Computed values

hexagonal MoP (P-6m2), H hopping between interstitial positions, fastest diffusion direction [001], 1 bar H₂, dilute limit assumed, tunneling and compound formation neglected
functional: PBEsol + harmonic transition-state theory on rescaled r2SCAN geometries and vibrations
remark: not checked against measurements
log10 of the permeability in atoms/(m s) (100 °C): -3.0
log10 of the permeability in atoms/(m s) (400 °C): 6.9
log10 of the permeability in atoms/(m s) (800 °C): 11.6

2H-WS₂, Cu substitutional on W, chemical potentials referenced to the elemental phases
functional: hybrid DFT (HSE06)
remark: a hybrid suits this metal reservoir poorly; not checked against measurements
formation energy with Fermi level in mid gap: 5.85 eV
most stable charge with Fermi level in mid gap: -1 e
formation energy with Fermi level at valence band top (charge 0): 6.06 eV
formation energy with Fermi level at valence band top (charge -1): 6.65 eV

β-Ga2O3 (C2/m), N on O's site next to a vacancy of O, charge +1, on the Ga site with 4 O at 1.84 to 1.87 Å, the O site with 4 Ga at 1.87 to 2.08 Å and the O site with 4 Ga at 1.87 to 2.08 Å, atom: N with 4 Ga at 1.89 to 2.02 Å, part of the defect
functional: DFT (r2SCAN)
Bader charge of N (ground state): -1.55 e

gas-phase reaction Mo(OiPr)6 + H2O → Mo(OH)(OiPr)5 + iPrOH
functional: ωB97M-V//PBE0-D3(BJ)
remark: not checked against measurements; the barrier from the reactants' complex may be much higher
activation enthalpy at 298 K (one step, from separated reactants): 64.4 kJ/mol
Gibbs energy of activation at 298 K and 1 bar (one step, from separated reactants): 121 kJ/mol
Gibbs energy of activation at 500 K and 1 bar (one step, from separated reactants): 158 kJ/mol
Gibbs energy of activation at 700 K and 1 bar (one step, from separated reactants): 195 kJ/mol

bare Si(001)-2×1 surface, reaction NH3(g) → NH2* + H* (dissociative adsorption) at the two atoms of one dimer (bare Ge and bare Ge), 2.36 nm² surface cell
functional: transition-state theory on RPBE//r2SCAN+rVV10
remark: r2SCAN+rVV10 missed its lab check on barriers
log10 of the rate of crossing the barrier in s⁻¹ (from the gas at 1 Torr, per free site, 400 °C): -2.6
log10 of the rate of crossing the barrier in s⁻¹ (from the gas at 1 Torr, per free site, 600 °C): -1.5
log10 of the rate of crossing the barrier in s⁻¹ (from the gas at 1 Torr, per free site, 800 °C): -0.7
log10 of the rate of crossing the barrier in s⁻¹ (from the gas at 1 Torr, per free site, 1000 °C): -0.1

TiN(001)/a-Al₂O₃/TiN(001) stack with 5.2 extra O atoms per nm², O atom (bonded to 2 Al at 1.83 to 1.89 Å and 1 La at 2.39 Å; bonded to the added La; 4.2 Å into the amorphous Al2O3 from the electrode's outer plane) at La on Al's site (3.6 Å into the amorphous Al2O3 from the electrode's outer plane) in a stack
functional: LAK ΔSCF on r2SCAN geometries
remark: atoms' shifts narrowly missed their lab check; one small model of the interface; the stack has a lower, rebuilt form; includes a wider rearrangement of the stack; atoms move off their sites; the oxide's binding energies are probably too high
core-level O 1s binding energy (from the Fermi level, calibrated to one measured line): 529.85 eV

a-In–Ga–Zn–O with cation ratio In:Ga:Zn = 1:3:2, Ga atom (bonded to 5 O at 1.82 to 2.21 Å), defect-free, melt-quenched sample 4
functional: LAK on r2SCAN geometries
remark: such values missed their lab check; a learned potential made the glass
quadrupole coupling C_Q of ⁷¹Ga: 26.4 MHz

gas-phase ion-pair formation e⁻ + YCl2(SMe) → YCl(SMe)⁺ + Cl⁻ + e⁻
functional: r2SCAN-D4//ωB97X-D3(BJ)
remark: not checked against measurements
thermochemical threshold energy at 0 K: 7.84 eV

face-centered cubic Rh, migration of the Pd_Rh–V_Rh pair, path: the lowest for long-range travel
functional: DFT (r2SCAN)
migration barrier: 1.87 eV

initially clean α-Al₂O₃(0001) surface after adsorption of 15.3 HCl molecules per nm², removal of one surface atom as AlCl3(g), 1.37 nm² surface cell
functional: HSE06//r2SCAN+rVV10
remark: not checked against measurements; a rebuilt layer, which a real surface needn't reach; an upper bound
removal energy (at the easiest site found, with any ligands taken from the surface): 0.02 eV

WOCl4 adsorbed on bare Ir(111), coverage 0.98 per nm², intact
functional: r2SCAN+rVV10
remark: partly dissociated, with a bond stretched by over 18%; at best metastable, as a reacted form is lower in r2SCAN+rVV10
shortest bond from adsorbate W to surface Ir: 2.50 Å
shortest bond from adsorbate Cl to surface Ir: 2.38 Å
shortest bond from adsorbate O to surface Ir: 2.08 Å
largest change in W-Cl bond length on adsorption: 0.494 Å
largest change in W-O bond length on adsorption: 0.095 Å

bare Co(0001), ordered monolayer of the sulfonic acid C4H10O3S (R-SO3H → RSO3* + ½ H2, R = butyl), 4.76 molecules per nm², 1 per cell
functional: optB88-vdW on rev-vdW-DF2 geometries
remark: not checked against measurements
reaction energy per molecule (from the uncoated surface and the gas, negative if favourable): -1.87 eV

gaseous Ti(NMe2)2(OH)2, name: bis(dimethylamido)dihydroxotitanium
functional: r2SCAN-D4//ωB97X-D3(BJ)
remark: not checked against measurements
vertical ionization energy: 7.50 eV
adiabatic ionization energy: 6.69 eV
adiabatic electron affinity: 0.04 eV
anion vertical detachment energy: 0.52 eV

cubic Ti₄P₃ (I-43d), DFT-r2SCAN optimised crystal structure
functional: LAK
product ρλ of resistivity and mean free path (constant mean free path): 16.3 ×10⁻¹⁶ Ω m²

monoclinic ordered Hf₀.₅Zr₀.₅O₂ (Pc), hafnium–oxygen divacancy (V_Hf–V_O), -2 charge state, polar o-phase, Hf and Zr ordered on alternate (001) planes, O site with O–Hf = 2.04–2.13 Å (×2) and O–Zr = 2.17 Å (×1)
functional: DFT (r2SCAN)
Bader charge of O (one atom 2.2 Å from the defect's centre): -1.26 e
Bader charge of O (one atom 2.5 Å from the defect's centre): -1.27 e
Bader charge of O (one atom 2.7 Å from the defect's centre): -1.25 e
Bader charge of O (one atom 2.8 Å from the defect's centre, the lower in value of 2 sorts there): -1.32 e
Bader charge of O (one atom 2.8 Å from the defect's centre, the higher in value of 2 sorts there): -1.24 e
Bader charge of O (one atom 3.0 Å from the defect's centre): -1.34 e

bilayer PtS₂ stacked AbC AcB with one layer rotated in plane by 180°, stacking written from the bottom layer up, anion sites capitalized, field-effect doping with two symmetric gates, 300 K electronic temperature, no relaxation upon doping, top vacuum referenced to bottom vacuum, both extrapolated to the midpoint between the two surface atomic planes
functional: rev-vdW-DF2
remark: the same calculation in r2SCAN+rVV10 missed its lab check
electrostatic potential step with 3×10¹³ holes per cm²: 94.4 mV
electrostatic potential step with 1×10¹³ holes per cm²: 101.4 mV
electrostatic potential step with 0.3×10¹³ holes per cm²: 104.0 mV
electrostatic potential step with no carriers: 105.2 mV
electrostatic potential step with 0.3×10¹³ electrons per cm²: 102.2 mV
electrostatic potential step with 1×10¹³ electrons per cm²: 95.5 mV